Calculated properties

* rutile TiO2 (No. 136), nickel-for-titanium substitution (Ni_Ti), N↑ − N↓ equivalent to 2 μB at q = +2 and 1 μB at q = +1: DD-r²SCAN (remark: the same atoms are lower as another defect; the spin is unsure; one charge is never the lowest (negative U); depends on the cell's size; such values missed their lab check) vertical photoluminescence energy for electron capture at charge +2 1.95 eV